Relaxed structures from a DFT study of these cases:
- an O vacancy with 2 N in place of 2 O beside it near the interface of orthorhombic HfO2(100) on amorphous SiO2
- an O vacancy near the interface of orthorhombic HfO2(100) on amorphous SiO2

They can include metastable forms and reference structures, such as a clean host or a free molecule. Learned potentials proposed many of the starting structures, and made any amorphous part.

A periodic cell (Hf50N2O171Si37, charge -1, net moment 1 μB), relaxed in r2SCAN:
260
Lattice="11.2608 0 0 0.0512 11.2991 0 0 0 25.829" pbc="T T T"
O 9.632 7.974 0.005
O 11.167 10.213 0.02
O 6.702 1.058 0.137
O 2.857 6.011 0.164
O 4.926 7.637 0.213
O 9.269 1.882 0.277
O 0.328 6.759 0.32
O 7.226 8.838 0.258
O 4.852 4.127 0.408
O 2.444 10.917 0.383
Hf 2.401 1.831 0.937
Hf 9.069 4.1 0.938
Hf 1.08 4.947 0.958
Hf 3.539 9.301 1.11
Hf 11.245 8.571 1.185
Hf 5.872 2.776 1.345
Hf 4.613 5.863 1.277
Hf 6.808 10.677 1.264
Hf 10.425 0.6 1.429
Hf 8.188 7.372 1.398
O 8.759 10.688 1.738
O 4.224 1.571 1.77
O 10.861 3.656 1.82
O 6.553 6.166 1.855
O 1.845 8.407 1.883
O 0.954 1.068 2.439
O 7.675 3.296 2.4
O 2.017 3.375 2.407
O 5.318 10.033 2.405
O 8.859 5.569 2.546
O 9.889 7.884 2.546
O 3.217 5.545 2.644
O 4.148 7.861 2.634
O 6.468 0.991 2.716
O 10.99 10.178 2.677
O 0.719 6.077 2.922
O 5.296 3.965 3.016
O 7.479 8.619 2.985
O 3.019 10.644 3.016
O 9.766 1.591 3.105
Hf 4.604 0.49 3.607
Hf 0.267 2.813 3.603
Hf 7.04 5.072 3.626
Hf 2.416 7.28 3.607
Hf 9.242 9.637 3.719
Hf 7.926 1.781 4.016
Hf 3.423 4.032 3.997
Hf 10.264 6.257 4
Hf 5.629 8.541 3.963
Hf 1.26 10.813 3.984
O 3.479 1.932 4.44
O 5.8 6.473 4.447
O 10.287 4.189 4.485
O 1.232 8.723 4.483
O 8.069 11.025 4.538
O 0.503 1.26 5.013
O 7.27 3.527 5.032
O 9.521 8.054 5.031
O 5.035 10.297 5.026
O 2.739 5.776 5.08
O 1.663 3.511 5.162
O 8.432 5.781 5.165
O 3.912 8.026 5.214
O 6.15 1.262 5.283
O 10.676 10.309 5.288
O 4.649 4.205 5.698
O 0.171 6.489 5.692
O 6.903 8.769 5.677
O 2.444 11.011 5.713
O 9.122 1.976 5.754
Hf 4.566 6.299 6.245
Hf 2.297 1.77 6.263
Hf 9.057 4.042 6.26
Hf 0.068 8.568 6.274
Hf 6.822 10.835 6.288
Hf 10.312 0.592 6.649
Hf 5.829 2.825 6.649
Hf 1.369 5.085 6.606
Hf 8.084 7.38 6.575
Hf 3.618 9.611 6.605
O 10.892 3.933 7.112
O 6.403 6.163 7.067
O 1.909 8.464 7.1
O 4.128 1.657 7.161
O 8.626 10.738 7.202
O 0.841 1.096 7.589
O 3.155 5.605 7.628
O 9.874 7.883 7.598
O 7.613 3.388 7.689
O 5.379 10.167 7.663
O 1.999 3.347 7.803
O 8.738 5.622 7.77
O 4.289 7.899 7.791
O 6.523 1.115 7.921
O 10.967 10.156 7.918
O 0.776 6.179 8.301
O 7.514 8.475 8.301
O 9.714 1.706 8.413
O 5.251 3.917 8.381
O 3.054 10.678 8.375
Hf 2.534 7.338 8.827
Hf 0.194 2.852 8.868
Hf 6.927 5.167 8.878
Hf 9.163 9.668 8.93
Hf 4.737 0.568 8.97
Hf 10.175 6.31 9.106
Hf 1.246 10.741 9.246
Hf 7.88 1.928 9.338
Hf 3.424 3.951 9.273
Hf 5.675 8.683 9.257
O 5.712 6.561 9.645
O 1.252 8.656 9.639
O 10.195 4.24 9.738
O 3.481 1.937 9.834
O 0.517 1.203 10.097
O 9.587 8.055 10.139
O 8.396 11.237 10.101
O 2.734 5.75 10.185
O 8.377 5.914 10.346
O 1.552 3.487 10.419
O 7.231 3.681 10.387
O 3.865 8.089 10.438
O 6.088 1.41 10.514
O 4.884 10.348 10.478
O 10.801 10.212 10.591
O 11.251 6.41 10.937
O 7.048 8.943 10.856
O 4.592 4.248 11.025
O 2.336 10.92 11.098
O 9.01 2.192 11.178
Hf 4.454 6.347 11.388
Hf 0.194 8.384 11.401
Hf 6.66 10.902 11.429
Hf 9.005 4.254 11.494
Hf 10.212 0.635 11.553
Hf 2.192 1.667 11.565
Hf 8.23 7.519 11.737
Hf 1.298 5.101 11.8
O 6.38 6.377 12.108
Hf 3.494 9.561 12.136
Hf 5.817 3.041 12.174
O 1.889 8.369 12.267
O 10.794 3.901 12.419
N 0.433 1.313 12.705
O 3.947 1.399 12.673
O 2.954 5.963 12.729
O 9.82 8.421 12.733
O 8.816 5.872 12.958
O 9.317 10.904 12.992
O 6.425 1.253 13.08
N 1.984 3.412 13.063
O 4.635 7.794 13.086
O 5.242 10.446 13.058
O 7.461 3.889 13.19
Si 0.392 2.84 13.365
O 7.297 8.349 13.402
Si 6.116 7.293 13.493
O 0.682 5.991 13.571
Si 5.01 0.644 13.682
O 4.674 3.716 13.682
Si 9.863 9.64 13.845
O 2.783 10.153 13.961
Si 7.835 5.225 14.113
Si 2.129 6.319 14.166
O 0.191 9.555 14.21
Si 3.152 3.743 14.274
O 6.535 6.134 14.586
Si 1.722 9.29 14.793
O 11.066 2.923 14.851
O 2.195 7.731 14.906
O 2.803 5.142 15.07
O 8.966 9.548 15.175
O 4.851 0.908 15.291
O 2.9 2.574 15.405
O 8.702 5.058 15.472
O 0.259 0.474 15.928
Si 10.992 1.968 16.126
Si 4.135 2.031 16.265
O 9.62 7.394 16.447
O 1.633 9.669 16.39
O 9.425 1.822 16.518
O 5.053 3.361 16.539
Si 9.164 8.936 16.648
Si 9.402 5.82 16.725
Si 0.497 10.6 17.03
O 10.773 5.056 17.111
O 0.545 2.683 17.332
O 10.368 9.784 17.338
O 7.472 3.286 17.357
O 7.758 9.054 17.488
O 3.707 1.516 17.765
Si 8.642 2.312 17.829
Si 5.999 3.748 17.779
O 8.578 5.717 18.099
Si 11.056 3.845 18.156
O 6.043 5.309 18.246
O 0.938 11.293 18.434
O 7.999 1.04 18.584
O 9.692 3.158 18.746
O 5.547 2.84 19.038
Si 7.051 8.924 18.956
Si 7.335 5.894 19.075
O 5.423 9.024 19.16
Si 4.238 1.921 19.26
O 0.714 4.318 19.368
O 7.342 7.441 19.506
O 1.257 6.911 19.674
O 9.98 0.013 19.929
Si 8.403 0.19 19.893
O 7.709 10.061 19.898
Si 0.317 10.954 19.886
O 4.674 0.584 20.041
O 0.474 9.368 20.041
O 3.283 2.719 20.332
O 7.504 5.053 20.441
Si 1.182 5.453 20.376
O 3.023 8.776 20.382
Si 1.495 8.256 20.547
Si 4.631 8.796 20.577
O 2.658 5.157 20.932
O 0.964 0.458 21.09
O 8.018 1.043 21.188
O 5.096 4.38 21.211
O 5.104 7.446 21.336
Si 3.577 3.933 21.404
Si 4.669 0.224 21.626
O 5.042 9.952 21.639
Si 6.592 4.651 21.712
O 0.185 5.525 21.654
O 1.032 7.961 22.078
O 3.251 0.488 22.294
O 7.22 3.316 22.341
O 5.745 1.105 22.447
Si 7.239 1.713 22.396
Si 1.677 0.681 22.509
O 6.497 5.831 22.819
Si 0.435 6.633 22.815
Si 5.425 7.046 22.875
O 3.37 3.67 22.995
O 1.374 2.152 23.116
O 4.068 6.673 23.647
O 1.251 10.894 23.629
O 8.067 1.37 23.749
O 10.332 6.765 23.66
O 6.119 8.266 23.71
O 1.598 6.225 23.839
Si 2.504 2.848 24.099
Si 2.803 6.958 24.654
O 3.304 1.727 24.922
O 2.637 8.487 25.145
Si 7.898 1.899 25.244
Si 10.132 6.425 25.249
Si 5.844 8.687 25.229
Si 1.151 11.062 25.22
O 1.873 3.575 25.461
O 10.63 4.775 25.493
O 7.409 3.401 25.594
O 5.177 10.107 25.63
O 0.584 1.228 25.741
O 8.586 5.877 25.785

A periodic cell (Hf50N2O171Si37, charge -2), relaxed in r2SCAN:
260
Lattice="11.2608 0 0 0.0512 11.2991 0 0 0 25.829" pbc="T T T"
O 9.628 7.977 0.004
O 11.162 10.213 0.014
O 6.696 1.057 0.131
O 2.855 6.013 0.169
O 4.923 7.63 0.215
O 9.264 1.882 0.273
O 0.328 6.765 0.32
O 7.221 8.844 0.259
O 4.849 4.135 0.403
O 2.438 10.924 0.389
Hf 2.392 1.835 0.946
Hf 9.064 4.105 0.942
Hf 1.076 4.953 0.976
Hf 3.534 9.317 1.138
Hf 11.239 8.576 1.191
Hf 5.862 2.78 1.346
Hf 4.607 5.864 1.294
Hf 6.8 10.682 1.274
Hf 10.416 0.604 1.435
Hf 8.182 7.373 1.401
O 8.75 10.694 1.737
O 4.217 1.575 1.766
O 10.855 3.652 1.816
O 6.552 6.164 1.85
O 1.837 8.413 1.889
O 0.945 1.07 2.434
O 7.665 3.296 2.397
O 2.006 3.379 2.401
O 5.304 10.036 2.403
O 8.857 5.569 2.537
O 9.881 7.886 2.545
O 3.198 5.552 2.649
O 4.14 7.863 2.635
O 6.458 0.995 2.712
O 10.979 10.182 2.671
O 0.71 6.078 2.918
O 5.282 3.976 3.006
O 7.468 8.623 2.977
O 3.005 10.646 3.014
O 9.752 1.588 3.105
Hf 4.598 0.497 3.621
Hf 0.256 2.807 3.614
Hf 7.036 5.065 3.623
Hf 2.407 7.297 3.627
Hf 9.233 9.642 3.727
Hf 7.916 1.769 4.035
Hf 3.406 4.036 4.002
Hf 10.266 6.257 4.008
Hf 5.625 8.547 3.973
Hf 1.244 10.815 3.992
O 3.455 1.936 4.426
O 5.801 6.476 4.436
O 10.277 4.177 4.478
O 1.22 8.739 4.499
O 8.035 11.015 4.544
O 0.49 1.261 5.013
O 7.257 3.52 5.034
O 9.51 8.05 5.018
O 5.016 10.294 5.011
O 2.723 5.783 5.084
O 8.434 5.753 5.141
O 1.648 3.52 5.159
O 3.899 8.021 5.198
O 6.119 1.265 5.275
O 10.635 10.32 5.275
O 4.62 4.197 5.689
O 0.146 6.486 5.699
O 6.889 8.764 5.689
O 2.423 11.03 5.712
O 9.099 1.947 5.768
Hf 4.553 6.293 6.244
Hf 2.275 1.786 6.27
Hf 9.06 4.017 6.272
Hf 11.274 8.608 6.329
Hf 6.791 10.843 6.314
Hf 8.073 7.322 6.526
Hf 1.352 5.1 6.615
Hf 3.558 9.604 6.588
Hf 10.3 0.555 6.713
Hf 5.827 2.838 6.655
O 6.392 6.056 7.011
O 4.112 1.665 7.15
O 10.897 3.919 7.099
O 1.892 8.426 7.089
O 8.59 10.705 7.244
O 0.824 1.137 7.594
O 3.151 5.603 7.633
O 9.804 7.889 7.584
O 5.29 10.174 7.602
O 7.615 3.388 7.704
O 1.997 3.365 7.811
O 8.757 5.603 7.75
O 4.284 7.892 7.767
O 6.506 1.146 7.898
O 11.026 10.155 7.873
O 0.765 6.191 8.304
O 7.394 8.189 8.278
O 9.702 1.715 8.426
O 5.253 3.912 8.386
O 3.02 10.674 8.386
Hf 2.538 7.347 8.824
Hf 4.727 0.57 8.944
Hf 0.193 2.869 8.88
Hf 6.926 5.196 8.865
Hf 8.653 9.629 9.029
Hf 10.16 6.378 9.097
Hf 5.652 8.722 9.212
Hf 3.429 3.976 9.27
Hf 1.191 10.732 9.257
Hf 7.883 1.964 9.366
O 5.661 6.534 9.63
O 1.268 8.651 9.65
O 10.198 4.271 9.725
O 3.502 1.961 9.813
O 0.53 1.233 10.105
O 9.629 8.135 10.15
O 2.736 5.777 10.195
O 8.429 0.008 10.268
O 8.387 5.96 10.33
O 1.565 3.514 10.425
O 7.237 3.713 10.397
O 3.873 8.121 10.441
O 6.102 1.405 10.475
O 4.92 10.359 10.469
O 7.189 8.959 10.78
O 10.993 10.264 10.792
O 11.229 6.409 10.941
O 4.589 4.265 11.039
O 2.425 10.984 11.116
O 9.057 2.257 11.173
Hf 4.479 6.381 11.379
Hf 0.219 8.398 11.419
Hf 6.681 10.915 11.377
Hf 9.045 4.29 11.476
Hf 10.247 0.662 11.6
Hf 2.223 1.698 11.557
Hf 8.306 7.549 11.741
Hf 1.318 5.14 11.798
O 6.415 6.444 12.086
Hf 3.509 9.596 12.136
Hf 5.818 3.081 12.183
O 1.913 8.412 12.3
O 10.824 3.941 12.435
N 0.493 1.359 12.726
O 4.029 1.499 12.663
O 2.98 6.005 12.735
O 9.87 8.455 12.777
O 8.85 5.905 12.968
O 5.265 10.495 13.034
O 6.49 1.282 13.053
N 2.022 3.468 13.067
O 4.662 7.841 13.08
O 9.401 10.965 13.09
O 7.464 3.939 13.199
Si 0.438 2.885 13.371
O 7.316 8.439 13.352
Si 6.153 7.364 13.462
O 0.708 6.053 13.573
Si 5.07 0.692 13.657
O 4.715 3.791 13.708
Si 9.917 9.667 13.89
O 2.824 10.189 13.987
Si 7.851 5.271 14.109
Si 2.159 6.366 14.166
Si 3.185 3.799 14.275
O 0.228 9.563 14.308
O 6.579 6.221 14.572
Si 1.777 9.321 14.827
O 11.114 2.961 14.863
O 2.247 7.763 14.937
O 2.821 5.187 15.081
O 8.985 9.538 15.201
O 4.905 0.955 15.272
O 2.941 2.618 15.402
O 8.7 5.094 15.486
O 0.299 0.497 15.938
Si 11.034 1.992 16.123
Si 4.177 2.064 16.25
O 1.704 9.709 16.432
O 9.463 1.848 16.515
O 9.663 7.403 16.496
O 5.095 3.389 16.551
Si 9.419 5.829 16.74
Si 9.204 8.947 16.672
Si 0.539 10.623 17.04
O 10.784 5.051 17.118
O 0.583 2.695 17.342
O 10.411 9.803 17.349
O 7.509 3.297 17.381
O 7.801 9.067 17.52
O 3.742 1.538 17.749
Si 8.679 2.315 17.832
Si 6.035 3.759 17.796
O 8.607 5.722 18.125
Si 11.082 3.848 18.165
O 6.073 5.318 18.272
O 0.898 0.03 18.451
O 8.04 1.031 18.572
O 9.727 3.149 18.763
O 5.577 2.842 19.048
Si 7.076 8.932 18.976
Si 7.364 5.904 19.1
O 5.445 9.022 19.166
Si 4.257 1.932 19.251
O 0.736 4.329 19.376
O 7.371 7.451 19.533
O 1.278 6.919 19.679
Si 8.418 0.202 19.901
O 7.711 10.079 19.923
Si 0.331 10.966 19.896
O 9.99 0.004 19.962
O 4.672 0.587 20.032
O 0.499 9.379 20.033
O 3.305 2.733 20.324
Si 1.199 5.463 20.386
O 3.04 8.782 20.388
O 7.527 5.065 20.468
Si 1.511 8.265 20.552
Si 4.648 8.801 20.582
O 2.674 5.165 20.943
O 0.976 0.468 21.1
O 8.025 1.084 21.174
O 5.112 4.39 21.216
O 5.116 7.452 21.344
Si 3.593 3.939 21.409
Si 4.675 0.233 21.619
O 5.058 9.963 21.636
Si 6.603 4.665 21.731
O 0.196 5.538 21.656
O 1.036 7.973 22.078
O 3.26 0.492 22.294
O 5.751 1.121 22.43
Si 7.245 1.728 22.398
O 7.228 3.33 22.364
Si 1.687 0.69 22.521
O 6.501 5.844 22.835
Si 0.441 6.645 22.822
Si 5.425 7.057 22.888
O 3.384 3.668 22.998
O 1.383 2.165 23.115
O 4.064 6.679 23.648
O 1.258 10.901 23.633
O 8.065 1.367 23.749
O 10.335 6.771 23.66
O 6.111 8.281 23.717
O 1.604 6.235 23.84
Si 2.51 2.857 24.109
Si 2.806 6.967 24.668
O 3.303 1.728 24.924
O 2.637 8.496 25.149
Si 7.892 1.898 25.247
Si 5.835 8.691 25.242
Si 1.146 11.066 25.227
Si 10.131 6.428 25.253
O 1.873 3.583 25.463
O 10.629 4.781 25.495
O 7.405 3.402 25.588
O 5.165 10.11 25.638
O 0.578 1.233 25.736
O 8.583 5.88 25.778

A periodic cell (Hf50N2O171Si37, charge -2), relaxed in r2SCAN:
260
Lattice="11.2608 0 0 0.0512 11.2991 0 0 0 25.829" pbc="T T T"
O 9.662 7.984 0.012
O 11.174 10.223 0.041
O 6.717 1.084 0.143
O 2.9 6.014 0.141
O 4.96 7.634 0.216
O 9.281 1.925 0.312
O 0.374 6.788 0.315
O 7.255 8.86 0.256
O 4.863 4.146 0.408
O 2.46 10.92 0.395
Hf 2.402 1.853 0.964
Hf 9.084 4.141 0.98
Hf 1.118 4.985 0.999
Hf 3.561 9.295 1.094
Hf 11.255 8.585 1.214
Hf 4.627 5.869 1.304
Hf 6.811 10.697 1.273
Hf 5.879 2.806 1.369
Hf 8.198 7.395 1.409
Hf 10.427 0.625 1.462
O 8.762 10.723 1.746
O 4.225 1.606 1.782
O 10.874 3.703 1.858
O 6.57 6.188 1.861
O 1.868 8.427 1.871
O 7.672 3.329 2.431
O 2.017 3.395 2.422
O 5.304 10.061 2.393
O 0.952 1.101 2.474
O 3.165 5.571 2.621
O 8.865 5.601 2.572
O 4.159 7.876 2.643
O 9.883 7.917 2.563
O 6.463 1.024 2.723
O 10.997 10.205 2.684
O 0.705 6.132 2.937
O 5.278 4.038 3.005
O 7.472 8.657 2.978
O 3.013 10.679 3.045
O 9.768 1.624 3.132
Hf 4.594 0.524 3.625
Hf 0.259 2.851 3.637
Hf 2.421 7.317 3.627
Hf 7.039 5.114 3.659
Hf 9.243 9.677 3.74
Hf 7.915 1.818 4.048
Hf 3.407 4.076 4.013
Hf 10.261 6.298 4.038
Hf 5.635 8.573 3.982
Hf 1.26 10.85 4.015
O 3.468 1.975 4.448
O 10.285 4.228 4.521
O 5.792 6.509 4.455
O 1.227 8.755 4.48
O 8.053 11.061 4.528
O 5.032 10.332 5.027
O 0.496 1.306 5.07
O 7.259 3.573 5.053
O 2.728 5.816 5.085
O 9.521 8.094 5.053
O 1.653 3.556 5.173
O 8.427 5.826 5.194
O 3.921 8.062 5.242
O 6.149 1.304 5.294
O 10.669 10.358 5.267
O 4.638 4.257 5.694
O 0.157 6.516 5.724
O 6.914 8.805 5.678
O 2.424 11.043 5.75
O 9.111 2.019 5.784
Hf 2.283 1.823 6.294
Hf 9.062 4.092 6.312
Hf 4.533 6.333 6.286
Hf 0.078 8.616 6.288
Hf 6.803 10.872 6.306
Hf 8.082 7.422 6.611
Hf 3.623 9.646 6.644
Hf 10.318 0.644 6.668
Hf 5.807 2.881 6.672
Hf 1.347 5.114 6.662
O 4.118 1.685 7.122
O 6.385 6.228 7.079
O 1.921 8.482 7.088
O 10.889 3.931 7.175
O 8.635 10.782 7.164
O 3.111 5.67 7.645
O 9.867 7.947 7.633
O 0.843 1.149 7.702
O 7.608 3.424 7.694
O 5.393 10.182 7.652
O 2.01 3.364 7.803
O 8.736 5.688 7.802
O 11.025 10.189 7.813
O 6.47 1.159 7.944
O 4.256 7.942 7.859
O 0.748 6.219 8.335
O 7.493 8.516 8.345
O 5.21 3.98 8.363
O 3.045 10.744 8.4
O 9.735 1.674 8.485
Hf 6.889 5.224 8.888
Hf 2.495 7.37 8.884
Hf 9.208 9.701 8.888
Hf 4.667 0.667 8.983
Hf 0.212 2.875 8.982
Hf 10.172 6.4 9.206
Hf 1.211 10.837 9.221
Hf 7.861 1.938 9.326
Hf 5.667 8.663 9.313
Hf 3.364 3.947 9.381
O 1.161 8.695 9.564
O 10.123 4.306 9.745
O 5.643 6.567 9.674
O 3.525 2.004 9.846
O 8.187 11.203 9.953
O 9.596 8.153 10.222
O 7.188 3.73 10.341
O 1.434 3.764 10.31
O 2.745 5.846 10.257
O 5.112 10.431 10.273
O 10.629 10.375 10.318
O 0.65 1.22 10.4
O 8.338 6.02 10.371
O 6.134 1.45 10.595
O 3.905 8.162 10.566
O 4.62 4.287 11.049
O 11.262 6.527 11.029
O 6.977 8.9 10.969
O 8.963 2.222 11.134
O 2.15 10.468 11.116
Hf 8.908 4.299 11.43
Hf 0.271 8.696 11.417
Hf 4.405 6.341 11.457
Hf 9.832 0.457 11.646
Hf 6.698 10.909 11.633
Hf 1.174 5.141 11.85
Hf 8.275 7.597 11.864
Hf 5.797 2.99 12.085
O 6.362 6.366 12.127
Hf 1.524 0.773 12.275
O 1.88 8.11 12.34
O 10.662 3.97 12.414
Hf 3.436 9.363 12.397
O 8.418 10.987 12.607
O 2.965 5.681 12.844
O 9.928 8.469 12.801
N 0.049 10.652 12.91
O 3.392 0.458 13.032
O 8.751 5.83 12.965
O 6.001 1.174 13.068
N 1.685 2.857 13.072
O 5.338 10.178 13.149
Si 11.235 2.65 13.2
O 7.385 3.806 13.172
O 4.586 7.642 13.214
O 4.375 3.151 13.492
Si 6.104 7.183 13.553
O 7.312 8.21 13.587
Si 4.824 0.316 13.809
O 0.709 5.733 13.768
Si 10.481 9.546 13.94
Si 7.785 5.133 14.094
Si 2.916 3.215 14.202
Si 2.19 5.907 14.331
O 2.854 9.605 14.314
O 6.448 5.956 14.602
O 10.748 2.552 14.754
O 0.345 8.735 14.79
O 2.728 4.583 15.089
O 9.301 9.77 15.07
Si 1.9 8.727 15.24
O 2.432 7.188 15.288
O 4.839 0.581 15.425
O 2.803 2.1 15.415
O 8.69 4.962 15.423
O 0.407 0.269 15.959
Si 10.966 1.723 16.107
Si 4.088 1.754 16.303
O 9.448 7.402 16.306
O 5.002 3.111 16.447
Si 9.215 9.006 16.505
Si 9.391 5.818 16.612
O 9.471 1.431 16.678
O 1.797 9.401 16.746
O 10.801 5.1 16.98
Si 0.6 10.424 17.124
O 0.506 2.665 17.169
O 7.46 3.07 17.213
O 7.773 9.207 17.315
O 10.437 9.649 17.388
Si 5.993 3.585 17.626
O 3.695 1.36 17.847
Si 8.647 2.187 17.83
Si 11.05 3.854 17.998
O 6.061 5.17 18.001
O 8.609 5.617 18.004
O 0.956 11.268 18.475
O 9.689 3.169 18.605
O 7.954 1.069 18.762
Si 7.066 8.946 18.779
Si 7.291 5.827 18.866
O 5.527 2.818 18.974
O 5.458 9.123 19.13
O 0.68 4.345 19.241
O 7.239 7.398 19.156
Si 4.261 1.871 19.29
O 1.294 6.915 19.651
O 7.824 9.93 19.821
Si 0.343 10.947 19.931
O 10.007 0.015 19.967
Si 8.422 0.098 19.955
O 4.777 0.599 20.124
O 0.524 9.367 20.101
O 3.283 2.659 20.344
O 7.418 5.09 20.297
Si 1.161 5.435 20.304
O 3.089 8.759 20.383
Si 1.558 8.24 20.551
Si 4.704 8.827 20.56
O 2.622 5.092 20.874
O 0.983 0.474 21.122
O 5.066 4.359 21.171
O 7.988 0.782 21.332
O 5.211 7.47 21.296
Si 3.555 3.9 21.391
Si 6.583 4.629 21.596
O 0.185 5.52 21.605
Si 4.706 0.222 21.7
O 5.087 9.95 21.673
O 7.261 3.266 22.126
O 1.106 7.918 22.077
O 3.264 0.461 22.326
Si 7.25 1.685 22.411
Si 1.693 0.683 22.544
O 5.742 1.12 22.559
O 6.523 5.778 22.744
Si 0.476 6.595 22.798
Si 5.482 7.027 22.839
O 3.367 3.673 22.992
O 1.388 2.158 23.14
O 4.105 6.676 23.592
O 10.382 6.748 23.66
O 6.185 8.213 23.717
O 1.251 10.901 23.657
O 8.101 1.483 23.773
O 1.643 6.179 23.818
Si 2.514 2.865 24.123
Si 2.846 6.945 24.622
O 3.311 1.743 24.942
O 2.687 8.476 25.11
Si 5.879 8.677 25.224
Si 1.156 11.072 25.25
Si 7.911 1.949 25.282
Si 10.17 6.438 25.26
O 1.883 3.591 25.485
O 10.657 4.797 25.531
O 7.415 3.444 25.636
O 5.203 10.101 25.603
O 0.592 1.239 25.768
O 8.613 5.899 25.795
